{"compound": "CdZnHf4N3", "space_group": "#186", "method": "DFT-r2SCAN", "formation energy [eV per atom]": -1.23}
{"compound": "cubic GeTe", "space_group": "#225", "method": "rev-vdW-DF2", "formation energy [eV per atom]": -0.09, "experimental value": "GeTe (R3m): formation enthalpy -7.8 kcal/mol (298 K)"}
{"compound": "Si2O3Cl2", "space_group": "#122", "method": "r²SCAN+rVV10", "formation energy [eV per atom]": -2.47}
{"compound": "Rb3PO4", "space_group": "#59", "method": "DFT-r2SCAN", "formation energy [eV per atom]": -2.34}